Computed values

formula, space group, system, method, remark, result
a parallel bilayer of BN in Ab Bc stacking, -, "sites lettered from the bottom, anions in capitals", DFT-LDA, not checked against measurements, E_VBM − E_vac (top side) -5.986 eV; CB edge position vs. top vacuum level -1.659 eV
HfF4(100) with one added HfF4 unit, -, "ligand transfer F* + AlCl(CH3)2 → Cl* + AlF(CH3)2, which hands Cl to the added Hf atom (originally bonded to 6 F), 1.52 nm² cell", transition-state theory on HSE06-D3(BJ)//r²SCAN+rVV10, r2SCAN+rVV10 missed its lab check on barriers; a barrierless path may exist; a higher saddle may lie on the way; a lower path may exist; the products lie above the transition state, "lg(k/s⁻¹) at 150 °C, reactant already adsorbed 8.4; lg(k/s⁻¹) at 250 °C, reactant already adsorbed 9.2; lg(k/s⁻¹) at 350 °C, reactant already adsorbed 9.8"
H-terminated Si(001)-(2×1), -, "reaction H* + H* → H2(g) (recombinative desorption) at the two atoms of one dimer (Si-H and Sn-H), 2.36 nm² cell", HSE06-D3(BJ)//r²SCAN+rVV10 with a ωB97M-V cluster correction, r2SCAN+rVV10 missed its lab check on barriers; a higher saddle may lie on the way; the surface rearranged as it relaxed, "activation energy Ea 2.08 eV; Ea,rev (from adsorbed products) 0.57 eV"
α-cristobalite SiO₂(101) surface with 4.9 single silanol groups per nm², -, "O atom (in Cl3HOW; bonded to H and W) of the adsorbed product of the step O-WCl4* + H2O → O-WCl3(OH)* + HCl (earlier: WCl5 binds at O-H and loses Cl as HCl), coverage 0.61 per nm²", r²SCAN+rVV10, the product may have lower forms, d(O–H) 0.96 angstrom; d(O–W) 1.85 angstrom; Δz above the uppermost heavy atom of the adsorbate-free surface 2.5 angstrom
"slab model of the orthorhombic Pbcn Hf₀.₅Zr₀.₅O₂ (011) surface (free-standing, 8 cation layers)", -, "indexed on a 4.9 × 5.7 × 5.2 Å cell, Hf and Zr in alternate planes, bare", r²SCAN+rVV10, not checked against measurements, "effective coordination number in cation layer 1, counted from the surface with the higher vacuum level 4.5; effective coordination number in cation layer 2, counted from the surface with the higher vacuum level 5.6; effective coordination number in cation layer 3, counted from the surface with the higher vacuum level 5.9; effective coordination number in cation layer 4, counted from the surface with the higher vacuum level 5.8; effective coordination number in cation layer 5, counted from the surface with the higher vacuum level 5.8; effective coordination number in cation layer 6, counted from the surface with the higher vacuum level 5.9"
monoclinic P21/c Hf₀.₅Zr₀.₅O₂, -, "clamped to the polar phase's (011) plane at +2% biaxial strain, in its own lowest orientation, one quasi-random Hf16Zr16O64 cell", DFT-LDA, not checked against measurements, shortest pseudocubic lattice parameter 4.876 angstrom; intermediate-length cell edge in the pseudocubic setting 4.977 angstrom; longest pseudocubic lattice constant 5.302 angstrom
"(100) face of cubic TaN carrying 2.6 adsorbed chlorine atoms per nm², with no adsorbates beforehand", -, "removal of one surface atom as TaCl(g), 0.77 nm² cell", rev-vdW-DF2//r²SCAN+rVV10, not checked against measurements; an upper bound; the starting surface has a lower form, "ΔE_rem (minimum over sites found, any ligands supplied by the surface) 8.67 eV"
gaseous Cu(vtms), -, name: (vinyltrimethylsilane)copper, ωB97M-V//ωB97X-D3(BJ), not checked against measurements, "ionisation energy (vertical) 5.81 eV; adiabatic ionisation potential (AIP) for forming the rearranged cation 5.32 eV; electron affinity at the fixed neutral geometry 0.28 eV; EA (adiabatic, anion made up of loosely associated fragments) 0.97 eV; vertical detachment energy of the anion (weakly bound fragments) 1.31 eV"
clean Ru(0001) surface, -, "reaction RuO4 → RuO3* + O* at a full inhibitor layer of methanesulfonic acid (bound by MeSO3H → CH3SO3* + ½ H2; 5.7 per nm²), 1.57 nm² cell", r²SCAN+rVV10, "not checked against measurements; includes a rearrangement of the surface; the inhibitors move aside, over an unknown barrier", "reaction energy before product desorption, relative to the separated reactants -1.81 eV"
the aqueous half-reaction [FeF3(H2O)3] + e⁻ ⇌ [FeF3(H2O)3]⁻, -, -, PBE0-D3(BJ)/SMD//B3LYP-D4 with 12 explicit outer waters, the method's mean absolute error on like measurements is 0.19 V, E°_red (vs. SHE) 0.37 V
clean (0001) face of Al₂O₃ in the alpha phase, -, "F atom (bonded to Al of the surface; 2.2 Å above the adsorbate-free surface's top heavy atom) of reacted WF6 (split into F4W (on Al and O) and 2 × F (on Al)), coverage 0.73 per nm²", PBEsol ΔSCF on r²SCAN+rVV10 geometries, not checked against measurements; other products may be lower, F 1s CLS vs. W-bonded F in gas-phase WF₆ -4.33 eV
"Ca–Bi pair (neutral atoms, isolated)", -, lowest electronic state found, scalar-relativistic r²SCAN, -, energy difference ΔE between the second-lowest and lowest electronic configurations found at a separation of 0.9 Å 0.22 eV; energy difference ΔE between the second-lowest and lowest electronic configurations found at a separation of 1 Å 0.75 eV; energy difference ΔE between the second-lowest and lowest electronic configurations found at a separation of 1.3 Å 0.27 eV; energy difference ΔE between the second-lowest and lowest electronic configurations found at a separation of 1.4 Å 0.48 eV; energy difference ΔE between the second-lowest and lowest electronic configurations found at a separation of 2.2 Å 0.36 eV; energy difference ΔE between the second-lowest and lowest electronic configurations found at a separation of 2.4 Å 0.19 eV
silicon carbide, "P6₃mc, No. 186", "Ti_Si at a 90° Si-core Shockley partial on the (0001) basal plane, 4H polytype, Burgers vector 1/3⟨1-100⟩, line along ⟨11-20⟩, glide plane (0001), core structure: glide set, with the single-period reconstruction, one defect per 12.3 Å of line", r2SCAN meta-GGA, this method missed its lab check in Si, "segregation energy to the dislocation with EF at VBM + 0.51 eV, sign chosen so that positive means attraction 1.23 eV; segregation energy to the dislocation with EF at VBM + 2.07 eV, sign chosen so that positive means attraction 0.72 eV"
antipolar o-Hf₀.₅Zr₀.₅O₂ (Pbca) containing 6.25% Y and 6.25% Sc on a cation basis plus compensating V_O on 3.12% of the O sublattice, -, "stress-free, one quasi-random Hf14Zr14Y2Sc2O62 cell", r²SCAN+rVV10, -, volume per cation 33.63 Å³
"silicon-terminated NiSi₂(111) (C1, CaF2 prototype) carrying one chemisorbed or physisorbed S atom per cell", -, "cut with its top layer 0.78 Å above the next (Ni) layer, 151 Å² surface cell", r2SCAN meta-GGA, -, average interfacial Ni-S bond length (added atoms to substrate) 2.30 angstrom; average interfacial Si-S bond length (added atoms to substrate) 2.32 angstrom
intermediate in the aqueous cleavage of the Ga-Sb bond of GaCl2(H2O)-SbH2 (a cluster model of GaSb) by water, -, "3 further explicit waters, in pure water, hydrolysis; at this point: with the bond whole and no new group other than water on the metal", ωB97M-V/SMD//B3LYP-D4, -, Wiberg bond order between the central Ga and the leaving Sb 0.79; IAO net charge q(Ga) of the central atom 0.79 e; IAO atomic charge on the departing Sb atom 0.73 e